Simulation summary

cubic Li3Bi, substitutional tellurium impurity at the bismuth site (Te(Bi)), 1 of 8 replaced; r2SCAN (remark: doubtful); doped-site bond distance d_avg, averaged over the 8 nearest neighbours: 2.919 Å